formula	case	method	remark	ε(+2/0) above the valence band of orthorhombic-phase HfO2 [eV]	ε(0/-2) above the valence band of orthorhombic-phase HfO2 [eV]
O vacancy near the o-HfO2(100)/a-SiO2 interface	at a depth of 0.4 Å inside the orthorhombic HfO2, measured from interface 2, with 2 Hf nearest neighbours	TASK	one site in one model; the same calculation in HSE06 missed its lab check	4.19	4.97